Crystal & Case & Functional & Remark & E_seg at the most stable site (reference: most stable site in bulk Rh, negative = bound) [eV] \\
\hline
H at the grain boundary of a Σ5 (001) twist bicrystal of fcc Rh & 1.38 solute atoms per nm² & RPBE & the same calculation in r2SCAN missed its lab check & -0.23 \\